Simulation summary

Al3O3N (amorphous), reaction Al-N + NH3 → Al-NH2 + H-N of one molecule with one Al-N bond, at one 1.92 Å bond picked as typical, with the attacked Al bonded to 2 O and 2 N, and the leaving N to 4 Al at angles of 100°, 101° and 113° to the bond / PBE0-D3(BJ) on r2SCAN+rVV10 geometries (remark: the same calculation in r2SCAN+rVV10 missed its lab check on reaction energies; a learned potential made the glass; other bonds change too; the search is unsure in glasses with a metal; includes a lasting rearrangement of the glass) / reaction energy (from the free gas and the empty glass, negative if favourable): 1.48 eV
surface reaction CH3CH2OH_ads → CH3CHOH_ads + H_ads on Rh(111) with 3.0 × 10¹⁴ cm⁻² of preadsorbed CH2CHCH2, 1.01 nm² cell / optB88-vdW//rev-vdW-DF2 (remark: not checked against measurements) / reaction energy (each species adsorbed separately): 0.27 eV
elementary step *Al(N(CH3)2)2F → *Al(N(CH3)2)F + *N(CH3)2 over the Al–Ru-terminated RuAl (110) facet / r2SCAN+rVV10//rev-vdW-DF2 (remark: this method puts whole depositions too far uphill; the slab's lower magnetic state isn't used) / reaction energy (each species adsorbed separately): 0.45 eV
LaAlO3 (amorphous), reaction Al-O + H2 → Al-H + H-O of one molecule with one Al-O bond, at one 1.78 Å bond picked as typical, with the attacked Al bonded to 4 O, and the leaving O to 2 Al and 1 La at angles of 114° and 122° to the bond / r2SCAN+rVV10 (remark: this method missed its lab check on reaction energies; a learned potential made the glass; other bonds change too; the search is unsure in glasses with a metal) / reaction energy (from the free gas and the empty glass, negative if favourable): 1.64 eV
surface reaction HCHO_ads → CH2_ads + O_ads on Ir(111) with 7.8 × 10¹⁴ cm⁻² of preadsorbed CO, 1.03 nm² cell / r2SCAN+rVV10//rev-vdW-DF2 (remark: not checked against measurements; the layer rearranges into a higher form than its reference, and a lower one may exist) / reaction energy (each species adsorbed separately): 0.03 eV
reaction AlH(iPr-amd)* → Al(iPr-amd)* + H* on Al-terminated NiAl(100), iPr-amd: N,N'-diisopropylacetamidinate / optB88-vdW//rev-vdW-DF2 (remark: this method puts whole depositions too far uphill) / reaction energy (each species adsorbed separately): 0.09 eV
reaction ZrCp2Cl2* + Al(C2H5)3* → Al(C2H5)3Cl* + ZrCp2Cl* on Al-terminated D023-ZrAl3(110) / rev-vdW-DF2 (remark: this method puts whole depositions too far uphill) / reaction energy (each species adsorbed separately): -0.05 eV
a-SiO2 surface, OH coverage 4.1 nm⁻², reaction O-H* + O-Mn(iPr-amd)* → (O)2Mn* + HiPr-amd (later ligand exchange; following O-H* + Mn(iPr-amd)2 → O-Mn(iPr-amd)* + HiPr-amd; the grafted Mn is bonded to one O and one OH of the surface; iPr-amd = N,N'-diisopropylacetamidinato), 1.45 nm² cell / r2SCAN+rVV10 (remark: not checked against measurements; a second program differs on some of this step's energies; one patch of a glass that a learned potential made) / reaction energy (to the separated products): 1.47 eV / reaction energy (to the adsorbed products, before desorption): -0.37 eV / desorption energy of the gaseous product: 1.84 eV